LDA predicts that LiCaBN2 (I-4m2, No. 119) has a V/N of 16 Å3/atom.
r2SCAN gives yttrium palladium silicide (YPdSi) (P63/mmc, No. 194) (remark: doubtful: it relaxed to a cell whose proportions differ from the given one's by over 8%) a V/N of 20 Å3/atom.
MS-B86bl gives cadmium platinum gallium germanide (Cd3PtGa3Ge2) (P-62m, No. 189) (at 3 GPa) a V/N of 18 Å3/atom.
r2SCAN gives titanium zinc germanide (Ti5ZnGe2) (I4/mmm, No. 139) a V/N of 16 Å3/atom.